| Formula | Symmetry | Functional | Result |
|---|---|---|---|
| Ga2Ge4La3 | C2/m, no. 12 | r2SCAN | colour CIELAB (L*) 75; colour CIELAB (a*) 1; colour CIELAB (b*) 3; colour CIELAB (C*) 3 |
| Au4La2Si3Zn | P-4m2, no. 115 | r2SCAN | colour CIELAB (L*) 76; colour CIELAB (a*) -1; colour CIELAB (b*) -2; colour CIELAB (C*) 2 |
| As2BaCu4Sb | P4/mmm, no. 123 | r2SCAN | unscreened plasma energy of free electrons 4.26 eV; least unscreened plasma energy over polarisations 3.29 eV; lowest plasmon 13.18 eV; plasmonic quality −ε1/ε2 at 633 nm 0.24; sunlight absorbed by an opaque piece 49 %; daylight through a 10 nm film 54 % |
| HgSSeZn | R3m, no. 160 | r2SCAN+rVV10 | field gradient Vzz (Zn) -1.48 ×10²¹ V/m²; field gradient's asymmetry (Zn) 0.00; quadrupole coupling size (Zn) 4.37 MHz; highest NQR line (Zn) 1.31 MHz; field gradient Vzz (Se) 6.00 ×10²¹ V/m²; field gradient's asymmetry (Se) 0.00 |